First-principles data

Compound	Symmetry	System	Functional	Remark	Result
cubic trisilver phosphate	-	holes in the valence band	r2SCAN with spin–orbit coupling	The undoped crystal's own electrons and holes change the coefficient by 10 μV/K or more up to 10¹⁸ per cm³ at 600 K and up to 10²⁰ at 900 K, and the second set's often at heavier doping and lower temperature too. Those values, of which some even have their sign reversed, hang on the gap, and on giving electrons and holes the same relaxation time. r2SCAN usually makes a gap too narrow. HSE06 gives these bands a gap of 1.76 eV	Seebeck coefficient at 900 K (doping 1e+18 per cm³) -212 μV/K; Seebeck coefficient at 900 K (doping 1e+19 per cm³) 69 μV/K; Seebeck coefficient at 900 K (doping 1e+20 per cm³) 386 μV/K; Seebeck coefficient at 900 K (doping 1e+21 per cm³) 206 μV/K
Cu2CdGeSe2S2	C2	holes	HSE06 with spin–orbit coupling	-	Seebeck coefficient at 900 K (doping 1e+18 per cm³) 704 μV/K; Seebeck coefficient at 900 K (doping 1e+19 per cm³) 510 μV/K; Seebeck coefficient at 900 K (doping 1e+20 per cm³) 318 μV/K; Seebeck coefficient at 900 K (doping 1e+21 per cm³) 153 μV/K
cadmium tin diphosphide chalcopyrite	-	holes in the valence band	r2SCAN with spin–orbit coupling	The undoped crystal's own electrons and holes change the coefficient by 10 μV/K or more up to 10¹⁸ per cm³ at 900 K, and the second set's often at heavier doping and lower temperature too. Those values hang on the gap, and on giving electrons and holes the same relaxation time. r2SCAN usually makes a gap too narrow. HSE06 gives these bands a gap of 1.24 eV	Seebeck coefficient at 900 K (doping 1e+18 per cm³) 614 μV/K; Seebeck coefficient at 900 K (doping 1e+19 per cm³) 477 μV/K; Seebeck coefficient at 900 K (doping 1e+20 per cm³) 287 μV/K; Seebeck coefficient at 900 K (doping 1e+21 per cm³) 125 μV/K
trigonal BiGaO₆Te	P312	conduction-band electrons	HSE06 with spin–orbit coupling	-	Seebeck coefficient at 900 K (doping 1e+18 per cm³) -624 μV/K; Seebeck coefficient at 900 K (doping 1e+19 per cm³) -427 μV/K; Seebeck coefficient at 900 K (doping 1e+20 per cm³) -239 μV/K; Seebeck coefficient at 900 K (doping 1e+21 per cm³) -94 μV/K
SmPdAs	P63mc	holes	HSE06	-	Seebeck coefficient at 900 K (doping 1e+18 per cm³) -5 μV/K; Seebeck coefficient at 900 K (doping 1e+19 per cm³) -5 μV/K; Seebeck coefficient at 900 K (doping 1e+20 per cm³) 3 μV/K; Seebeck coefficient at 900 K (doping 1e+21 per cm³) 33 μV/K
monoclinic distrontium titanate	P2₁/c	holes in the valence band	r2SCAN with spin–orbit coupling	The holes are so heavy that they may hop rather than move in bands, which the calculation assumes	Seebeck coefficient at 900 K (doping 1e+18 per cm³) 818 μV/K; Seebeck coefficient at 900 K (doping 1e+19 per cm³) 620 μV/K; Seebeck coefficient at 900 K (doping 1e+20 per cm³) 421 μV/K; Seebeck coefficient at 900 K (doping 1e+21 per cm³) 224 μV/K
cubic Cd₃HgTe₄	P-43m	conduction-band electrons	r2SCAN with spin–orbit coupling	The undoped crystal's own electrons and holes change the coefficient by 10 μV/K or more up to 10¹⁸ per cm³ at 900 K, and the second set's often at heavier doping and lower temperature too. Those values hang on the gap, and on giving electrons and holes the same relaxation time. r2SCAN usually makes a gap too narrow. HSE06 gives these bands a gap of 0.82 eV	Seebeck coefficient at 900 K (doping 1e+18 per cm³) -244 μV/K; Seebeck coefficient at 900 K (doping 1e+19 per cm³) -144 μV/K
tetragonal O₄PbZr	I4₁/a	conduction-band electrons	HSE06 with spin–orbit coupling	-	Seebeck coefficient at 900 K (doping 1e+18 per cm³) -536 μV/K; Seebeck coefficient at 900 K (doping 1e+19 per cm³) -340 μV/K; Seebeck coefficient at 900 K (doping 1e+20 per cm³) -161 μV/K
NbO2I	Pnma	holes	r2SCAN with spin–orbit coupling	The undoped crystal's own electrons and holes change the coefficient by 10 μV/K or more up to 10¹⁸ per cm³ at 900 K, and the second set's often at heavier doping and lower temperature too. Those values hang on the gap, and on giving electrons and holes the same relaxation time. r2SCAN usually makes a gap too narrow. HSE06 gives these bands a gap of 1.67 eV	Seebeck coefficient at 900 K (doping 1e+18 per cm³) 625 μV/K; Seebeck coefficient at 900 K (doping 1e+19 per cm³) 532 μV/K; Seebeck coefficient at 900 K (doping 1e+20 per cm³) 336 μV/K; Seebeck coefficient at 900 K (doping 1e+21 per cm³) 150 μV/K
trigonal BiSiTe₃	P-31m	holes in the valence band	HSE06 with spin–orbit coupling	-	Seebeck coefficient at 900 K (doping 1e+18 per cm³) -40 μV/K; Seebeck coefficient at 900 K (doping 1e+19 per cm³) 282 μV/K; Seebeck coefficient at 900 K (doping 1e+20 per cm³) 231 μV/K; Seebeck coefficient at 900 K (doping 1e+21 per cm³) 95 μV/K
hexagonal CuDySn	P6₃/mmc	conduction-band electrons	HSE06	-	Seebeck coefficient at 900 K (doping 1e+18 per cm³) -10 μV/K; Seebeck coefficient at 900 K (doping 1e+19 per cm³) -10 μV/K; Seebeck coefficient at 900 K (doping 1e+20 per cm³) -10 μV/K; Seebeck coefficient at 900 K (doping 1e+21 per cm³) -11 μV/K
InSb2S4F	C2/m	holes	r2SCAN with spin–orbit coupling	-	Seebeck coefficient at 900 K (doping 1e+18 per cm³) 724 μV/K; Seebeck coefficient at 900 K (doping 1e+19 per cm³) 528 μV/K; Seebeck coefficient at 900 K (doping 1e+20 per cm³) 332 μV/K; Seebeck coefficient at 900 K (doping 1e+21 per cm³) 154 μV/K